Computed values

rock-salt caesium bromide
functional: PBE
G_H: 5.14 GPa
Hill Young's modulus E_H: 13.25 GPa
C11: 23.49 GPa
C12: 3.89 GPa
C44: 3.24 GPa
experiment: CsBr (Pm-3m): Young's modulus = 22 GPa; CsBr (cubic, Pm-3m): shear modulus = 8.8 GPa (polycrystal, 293 K)

rhombohedral tetraaluminium tricarbide, -0.5% biaxial strain in the (0001) plane
functional: PBEsol
G_H: 115.6 GPa
Hill Young's modulus E_H: 283.1 GPa
C11: 342.3 GPa
C12: 128.1 GPa
C13: 56.75 GPa